Calculated properties

- zinc-blende GaAs in F-43m, vacancy of As next to interstitial H, charge +1, spin 1/2, about Cs symmetry, nucleus: As with 4 Ga at 2.44 to 2.48 Å, 2.48 Å from the atom with the most spin, mean of 2 alike: PBEsol on HSE06 geometries (remark: this charge is never the stable one; the isotropic part lacks core polarization; in a test radical the isotropic part was over 25% off the all-electron value) isotropic ⁷⁵As hyperfine coupling a 48.7 MHz, axial ⁷⁵As hyperfine coupling b (A∥ = a + 2b) 9.32 MHz